DFT results

1. CrIr₄CuGa₂ [P4/mmm, No. 123], 193Ir Mössbauer parameters: DFT (r2SCAN) isomer shift against Ir metal (Ir) -0.74 mm/s
2. Sr₂MgAg₃As₄ [P-4m2, No. 115]: DFT (r2SCAN) (remark: metallic, and in good metals electrons carry most of the heat) bulk over shear modulus 2.65, longitudinal sound speed 4.00 km/s, transverse sound speed 2.01 km/s, mean sound speed 2.25 km/s, Debye temperature 237 K, minimum lattice thermal conductivity 0.56 W/(m K)
3. Ba₄AsTe₂Cl [P2/m, No. 10]: r²SCAN+rVV10 shifted to the HSE06 gap calculated onset above band gap 0.09 eV, onset of direct absorption at 10 per μm 2.38 eV, direct absorption at 589 nm 7.5 per μm, efficiency of an ideal solar cell 0.5 μm thick by direct absorption 29.5 %
4. Ga₅AlSn [P4/mmm, No. 123]: DFT (r2SCAN) permittivity at 633 nm (ε1) -52, permittivity at 633 nm (ε2) 23
5. CH₃KO₄S [P2₁/c, No. 14]: hybrid DFT (HSE06) calculated least direct gap 7.76 eV, calculated band gap with spin-orbit coupling 7.69 eV
6. CsPbMoF₆ [Imma, No. 74]: r²SCAN+U electrons per atom (filled shells, Mo 4d) 3.9, band centre from the valence band top (filled shells, Mo 4d) -2.69 eV, electrons per atom (filled shells, F 2p) 5.6, band centre from the valence band top (filled shells, F 2p) -4.24 eV
7. GaSiAsSe [P3m1]: r²SCAN+rVV10 electron density of states mass 1.6 m_e, effective density of conduction states at 300 K 4.9e+19 per cm³, distance to the next conduction band 0.32 eV, hole mass 0.34 m_e, hole density of states mass 0.59 m_e, effective density of valence states at 300 K 1.1e+19 per cm³
8. K(NH₃)OH [C2/m, No. 12]: hybrid DFT (HSE06) calculated band gap 5.66 eV
9. CaZn(CO3)2 [R-3]: DFT (r2SCAN) quadrupole coupling size (O) 7.63 MHz, highest NQR line (O) 2.03 MHz
10. Hf₄FeAl [P4/mcc, No. 124]: DFT (r2SCAN) net magnetic moment 0.00 μB/atom
11. W2OsB2 [Pnnm]: DFT (r2SCAN) mean Bader basin volume (W) 12.5 Å³, mean Bader basin volume (Os) 15.9 Å³, mean Bader basin volume (B) 7.5 Å³
12. ZrCo₄Au [F-43m, No. 216]: DFT (r2SCAN) calculated band gap 0.00 eV
13. MnRh₃Ge₂ [P6₃/mmc, No. 194]: DFT (r2SCAN) quadrupole coupling size (Ge) 43.7 MHz, highest NQR line (Ge) 7.28 MHz
14. Y₆BiSb₃Te₂ [C2/m, No. 12]: r²SCAN+rVV10 states at the Fermi level 0.32 per eV per atom
15. Y2MgIrO6 [P21/c]: DFT (r2SCAN) bulk modulus 181 GPa
16. BaAlSi [P63/mmc]: DFT (r2SCAN) permittivity at 633 nm (ε1) 10, permittivity at 633 nm (ε2) 9.9